compound	space group	system	method	result
Au-Cd compound AuCd	No. 62	lattice parameters set to AuGa values	r2SCAN	density of states within about 0.2 eV of the Fermi level 0.277 states/eV per atom
Cu3AsSe4	I-42m	-	r2SCAN+D4	density of states within about 0.2 eV of the Fermi level 0.242 states/eV per atom
Mn2Ge	P63/mmc	+0.5% biaxial strain in the (0001) plane	LDA	density of states within about 0.2 eV of the Fermi level 1.015 states/eV per atom; spin polarisation near the Fermi level -27.70 %; largest spin moment on one atom 2.658 μB
tetragonal TaNi3	-	under biaxial strain of -2.4% in the (100) plane	PBEsol	density of states within about 0.2 eV of the Fermi level 0.384 states/eV per atom; mean Fermi velocity 4.339 10⁵ m/s; energy relative to the unstrained cell 14.20 meV/atom; mean in-plane stress, positive in tension -8.258 GPa
ordered HgGaS1.5Te0.5	No. 156	at 1 GPa	MGGAC	density of states within about 0.2 eV of the Fermi level 0.523 states/eV per atom
Rh-Ag compound RhAg5	No. 123	-	AM05	density of states within about 0.2 eV of the Fermi level 0.712 states/eV per atom; spin polarisation near the Fermi level -25.93 %; largest spin moment on one atom 0.490 μB
Ni4TeS3	Pm	+1.5% uniaxial strain along [100], other dimensions held	r2SCAN+rVV10	density of states within about 0.2 eV of the Fermi level 0.711 states/eV per atom; energy relative to the unstrained cell 1.452 meV/atom; uniaxial stress, positive in tension 1.677 GPa
Ca3Zn2Ga	P4/mmm	-0.5% biaxial strain in the (100) plane	r2SCAN+SOC	density of states within about 0.2 eV of the Fermi level 0.480 states/eV per atom; energy relative to the unstrained cell 0.323 meV/atom; mean in-plane stress, positive in tension -0.333 GPa
Cr-Rh compound CrRh4	No. 87	uniaxial [100] strain of +1%	MGGAC	density of states within about 0.2 eV of the Fermi level 0.962 states/eV per atom; spin polarisation near the Fermi level 23.53 %; largest spin moment on one atom 3.083 μB
Nb-Ti-Zn-In compound NbTiZnIn	No. 99	lattice parameters set to HfTiZnIn values	HISS	density of states within about 0.2 eV of the Fermi level 0.478 states/eV per atom; mean Fermi velocity 4.499 10⁵ m/s
Ta-Ir compound TaIr7	No. 225	-	HSE06	density of states within about 0.2 eV of the Fermi level 0.626 states/eV per atom; shear modulus (Hill average) 252.1 GPa; Young's modulus (Hill average) 618.4 GPa; elastic constant C11 629.6 GPa; elastic constant C12 250.0 GPa; elastic constant C44 304.9 GPa
Ti-Ir-Rh-In compound TiIrRhIn	No. 119	-	HSE12	density of states within about 0.2 eV of the Fermi level 0.209 states/eV per atom; mean Fermi velocity 8.564 10⁵ m/s
WC-type ruthenium monoboride	-	-	SCAN	density of states within about 0.2 eV of the Fermi level 0.240 states/eV per atom; mean Fermi velocity 7.403 10⁵ m/s
Zr-Al-Ga compound ZrAl2Ga	No. 139	-	LDA	density of states within about 0.2 eV of the Fermi level 0.301 states/eV per atom; mean Fermi velocity 6.812 10⁵ m/s; shear modulus (Hill average) 87.30 GPa; Young's modulus (Hill average) 208.7 GPa; elastic constant C11 204.0 GPa; elastic constant C12 111.1 GPa
MoCu2Ni	P4/mmm	on the lattice of MoRu2Ni	HSE06	density of states within about 0.2 eV of the Fermi level 0.201 states/eV per atom; spin polarisation near the Fermi level -23.05 %; largest spin moment on one atom 1.976 μB
RuSi2 (ruthenium silicide)	No. 140	-	r2SCAN+rVV10	density of states within about 0.2 eV of the Fermi level 0.399 states/eV per atom